DFT results

r2SCAN gives the (100) surface of Ni3Fe [Pmmn] (6.0 Å film) (remark: doubtful: it includes the strain energy of another functional's geometry) a surface energy of 2.16 J/m2.
PBE gives the (010) surface of PtNi2 [P2_1/m] (5.3 Å film) a surface energy of 2.09 J/m2.
PBEsol predicts that the (010) surface of HfZrO4 [P2_1/m] (3.6 Å film) has a surface energy of 0.99 J/m2.
r2SCAN gives the (010) surface of Sc3InAlN5 [Cm] (8.9 Å film) (remark: doubtful: it includes the strain energy of another functional's geometry) a surface energy of 1.13 J/m2.
PET-OMat-S (machine-learned potential) gives the (001) surface of rutile VO2 [P42/mnm] (5.7 Å film) a surface energy of 1.23 J/m2.
r2SCAN predicts that the (11-20) surface of CuPt-ordered Ga2AsSb [R3m] (6.4 Å film) (remark: doubtful: it includes the strain energy of another functional's geometry) has a surface energy of 0.62 J/m2.
MACE-MPA-0 (machine-learned potential) predicts that the (11-20) surface of Mg3ZnO4 [P3m1] (6.4 Å film) has a surface energy of 1.24 J/m2.
PBEsol gives the (010) surface of Nb2AsP [Imm2] (6.9 Å film) (remark: doubtful: it includes the strain energy of another functional's geometry) a surface energy of 2.61 J/m2.
PET-MAD-S 1.6 (machine-learned potential) predicts that the (11-20) surface of AlGaMgO4 [R3m] (7.9 Å film) has a surface energy of 1.13 J/m2.
PBE predicts that the (010) surface of PtCuSn2 [Pnnm] (3.6 Å film) has a surface energy of 0.73 J/m2.
PBE gives the (11-20) surface of InBNP [R3m] (6.8 Å film) a surface energy of 0.82 J/m2.
PET-OMAD-S (machine-learned potential) gives the (10-10) surface of InAlS3 [P6_3/mmc] (13.5 Å film) a surface energy of 0.40 J/m2.
PBEsol predicts that the (110) surface of NaLaS2 [I4_1/amd] (6.1 Å film) has a surface energy of 0.87 J/m2.
PET-OMat-S (machine-learned potential) gives the (100) surface of PtNi3Al4 [Cmmm] (11.6 Å film) a surface energy of 2.02 J/m2.
PBE+D3 predicts that the (110) surface of zinc-blende AlP [F-43m] (3.8 Å film) (remark: doubtful: it includes the strain energy of another functional's geometry) has a surface energy of 0.97 J/m2.
MACE-MPA-0 (machine-learned potential) gives the (100) surface of HInO2 [Pmn2_1] (9.9 Å film) a surface energy of 1.13 J/m2.
PBE predicts that the (110) surface of white tin (Sn) (4.2 Å film) has a surface energy of 0.42 J/m2. Measurements on Sn (I41/amd) find a mean surface energy of 0.673 J/m² (at melting point, in vacuum, zero creep).
PBE predicts that the (0001) surface of beta-Si3N4 (7.3 Å film) has a surface energy of 2.68 J/m2. Experimentally, Si3N4 (phase not stated) has a mean surface energy of 1.8 J/m² (powder, clean, not oxidised).
PBEsol gives the (100) surface of orthorhombic NiSi [Pnma] (10.3 Å film) (remark: doubtful: it includes the strain energy of another functional's geometry) a surface energy of 2.59 J/m2.
PBE+D4 predicts that the (10-10) surface of hexagonal CdSe (7.5 Å film) has a surface energy of 0.38 J/m2.
LDA predicts that the (10-10) surface of NiAs-type NiBi (7.1 Å film) (remark: doubtful: it includes the strain energy of another functional's geometry) has a surface energy of 1.11 J/m2.
PBEsol gives the (110) surface of Heusler TiRu2Al (17.0 Å film) a surface energy of 2.55 J/m2.
CHGNet 0.3.0 (machine-learned potential) predicts that the (11-20) surface of w-AlN (9.4 Å film) has a surface energy of 1.67 J/m2.
PET-OMat-S (machine-learned potential) gives the (100) surface of Ga4AlP2As3 [I-4m2] (5.9 Å film) a surface energy of 0.69 J/m2.